diamond (C), substitutional Zr dopant (ZrC), neutral by r2SCAN + T-matrix and Boltzmann transport (remark: this method missed its lab check; rough, as it's largely extrapolated to long waves) → lattice thermal conductivity at 300 K for a defect concentration of 1 × 10²¹ cm⁻³ 114 W m-1 K-1
elementary reaction SiI* → I* + Si* on the Si-terminated (011) surface of PtSi in the b < a < c axis setting by RPBE//rev-vdW-DF2 → activation barrier relative to the adsorbed reactant 0.14 eV